ZnLiNaGeSe4 (Pc, No. 7) was studied in r²SCAN (remark: without LO-TO splitting), where its highest zone-center phonon frequency equals 330 cm-1.